Calculated properties

r²SCAN gives SiSnBi (space group #8) a G_Hill of 14.83 GPa, a VRH-averaged elastic modulus E of 37.31 GPa, a Hill-averaged Poisson ratio of 0.258, a polycrystalline longitudinal elastic wave velocity vl of 2.476 km/s, a S-wave velocity of the polycrystalline material of 1.414 km/s and a Debye temperature from elastic wave velocities of 156.8 K. GGA-PBEsol predicts that Sr2AlGeP (space group #11) has a G_Hill of 21.29 GPa, a VRH-averaged elastic modulus E of 53.12 GPa, a Hill-averaged Poisson ratio of 0.248, a polycrystalline longitudinal elastic wave velocity vl of 4.158 km/s and a S-wave velocity of the polycrystalline material of 2.408 km/s. SevenNet-0 (machine-learned potential) gives Ca2PdPt5Al4 (space group #65) a G_Hill of 40.14 GPa, a VRH-averaged elastic modulus E of 109.3 GPa, a Γ-point frequency of the computational cell's topmost phonon branch of 356.1 cm^-1, a CaPt3Al2–CaPd3Al2 mixing energy (P6/mmm endmembers as reference) of -5.915 meV per atom, a Hill-averaged Poisson ratio of 0.362 and a polycrystalline longitudinal elastic wave velocity vl of 4.362 km/s. EAM (force field) gives Ti5Ni6Al (space group #71) (remark: doubtful: it relaxed to a cell whose proportions differ from the given one's by over 8%) a G_Hill of 35.16 GPa, a VRH-averaged elastic modulus E of 96.09 GPa, a Hill-averaged Poisson ratio of 0.367, a polycrystalline longitudinal elastic wave velocity vl of 5.242 km/s, a S-wave velocity of the polycrystalline material of 2.406 km/s and a Debye temperature from elastic wave velocities of 334.2 K.